Simulation summary

DFT (PBEsol) gives YGaAl2N4 (#6) a bulk elastic modulus of 164 GPa.